Simulation summary

amorphous SiO2 with 4.1 OH per nm², reaction [CO2]H* + RuO4 → [CO2]ORuO2(OH)* at a full inhibitor layer of HCOOH (bound by HCOOH + OH* → CHO2* + H2O; 4.1 per nm²), 1.45 nm² cell, gas at 10 Pa / transition-state theory on r2SCAN+rVV10 (remark: not checked against measurements; an unconfirmed saddle; one patch of a glass that a learned potential made; the slab has a lower form; with estimated vibrations) / Arrhenius activation energy of the reaction from the adsorbed state at 250 °C 0.70 eV / log10 of the prefactor of the reaction from the adsorbed state in s⁻¹ at 250 °C 11.1 / decadic logarithm of the rate coefficient in s⁻¹ for reaction out of the adsorbed state at 250 °C 4.3 / log10 of the rate constant of the reverse reaction in s⁻¹ at 250 °C -11.5 / log10 of the reaction probability at 250 °C -5.2